Simulation summary

Calculations on a Te-for-vanadium substitution (Te_V) in 1T-VS2 (25% Te doping) with HSE12s yield a total spin magnetic moment of the cell of 4.101 Bohr magnetons and a largest local spin magnetic moment μ_spin of 1.806 Bohr magnetons.

Calculations on MgInAl [P4/nmm] with r²SCAN yield an a-axis lattice constant of 3.094 Å and a length of lattice vector c of 13.11 Å.

Calculations on the (100) surface of SrPdCuAsSb [P4/nmm] (9.0 Å film) with HSE yield a calculated Eg of 0.00 eV.

With r²SCAN, we obtain for monoclinic Rh2In9 [P2_1/c, monoclinic] an a-axis lattice constant of 7.009 Å, a lattice parameter b of 7.061 Å and a length of lattice vector c of 9.753 Å.

With optB88-vdW, we obtain for monoclinic Nb9Bi2S16 [Cm, monoclinic] (mid pair) (remark: doubtful: it includes the strain energy of another functional's geometry) a pair interaction energy E_int (negative values indicate attraction) of 0.089 eV.

With r²SCAN, we obtain for Hf substituting for Ti in ZrTiMoIr [F-43m] (1 in 8) an a-axis lattice constant of 6.432 Å, an average distance from the impurity site to the 8 nearest atoms of 2.817 Å and a ΔV/V (per-atom volumes) of 0.953 %.

With r²SCAN, we obtain for Ir substituting for Ru in MoRu4Al3 [I4/mmm] (1 in 16) a substitutional energy of -0.61 eV.

With r2SCAN+D3(BJ), we obtain for trigonal HfTi4Te10 [P-3m1, trigonal] an electronic DOS in a window of about ±0.4 eV centered on the Fermi energy of 0.447 states/eV per atom.

Calculations on tetragonal Mg2IrSi2 (100) [P4/mbm, tetragonal] (15.5 Å thick) with r²SCAN yield a vacuum work function of 4.08 eV.

Calculations on tetragonal Mg3Ag12Al [P4/mmm, tetragonal] with r2SCAN+SOC yield an electronic DOS in a window of about ±0.4 eV centered on the Fermi energy of 0.290 states/eV per atom.

With HSE03, we obtain for orthorhombic Mn3B4 (100) [Immm, orthorhombic] (5.8 Å thick) an electronic DOS in a window of about ±0.2 eV centered on the Fermi energy of 0.275 states/eV per atom, a spin polarization P close to the Fermi level of -34.55 % and a largest local spin magnetic moment μ_spin of 3.651 Bohr magnetons.

Calculations on the neutral Zr self-interstitial (Zr_i) in rhombohedral Ni2ZrSnO6 [R3, rhombohedral] (40 atoms per supercell) with HSE (remark: not the ground state) yield a calculated widest band gap in the vicinity of the Fermi level of 0.691 eV, a calculated highest occupied to lowest unoccupied eigenvalue gap of 0.674 eV, a total spin magnetic moment of the cell of 14 Bohr magnetons and a largest local spin magnetic moment μ_spin of 1.704 Bohr magnetons.

With r²SCAN, we obtain for the (010) surface of Ti5WGe2Si2 [Cmmm] (4.4 Å film) a calculated Eg of 0.00 eV.

With r²SCAN, we obtain for tetragonal Mg3Si2 (100) [P4_32_12, tetragonal] (7.8 Å thick) a vacuum work function of 3.84 eV.

With rMS-RPBEl, we obtain for a neutral Zn vacancy defect (v_Zn) in orthorhombic Cu4ZnAl3 [Pmma, orthorhombic] (32 atoms per supercell) an electronic DOS in a window of about ±0.4 eV centered on the Fermi energy of 0.218 states/eV per atom.

With GGA-PBEsol, we obtain for tetragonal TiMoVO6 [P4_2nm, tetragonal] a heat of formation of -2.47 eV/atom.

Calculations on a Cd-for-Bi substitution (Cd_Bi) in a sheet of Bi2In2Sb2Te9 (site fraction 1/4) with vdW-DF-cx (remark: doubtful) yield a vacuum work function of 5.15 eV.

With HSE12s, we obtain for rhombohedral Cd3Zn2S2Te3 (11-20) [R3m, rhombohedral] (4.3 Å thick) a calculated Eg of 3.08 eV.

Calculations on a neutral Ba vacancy defect (v_Ba) in tetragonal BaNbNiAs2 [I-4m2, tetragonal] (25 atoms per supercell) with r²SCAN yield an electronic DOS in a window of about ±0.4 eV centered on the Fermi energy of 0.557 states/eV per atom.

Calculations on trigonal InSnBi (11-20) [P3m1, trigonal] (5.1 Å thick) with HSE yield a calculated Eg of 0.00 eV.

With HSE, we obtain for trigonal K2PbSnAs2 (11-20) [P3m1, trigonal] (6.3 Å thick) an E_vac − E_CBM of 2.64 eV.

Calculations on a neutral Pd-on-Pt antisite (Pd_Pt) (12-fold site) in orthorhombic Pt2PdAl [Fmmm, orthorhombic] (32-atom supercell, elemental reference states) with PET-OMAD-S (machine-learned potential) yield an E_form of 0.09 eV.

Calculations on tetragonal V2MoO6 (100) [P4_2/mnm, tetragonal] (7.0 Å thick) with r²SCAN (remark: doubtful: differences from other cells or methods may come from unequal k-meshes, smearings or other settings) yield a largest local spin magnetic moment μ_spin of 1.543 Bohr magnetons.

With EAM (force field), we obtain for hexagonal TiCoAl [P6_3/mmc, hexagonal] (remark: doubtful: it relaxed to a cell whose proportions differ from the given one's by over 8%) a compression modulus of 92 GPa.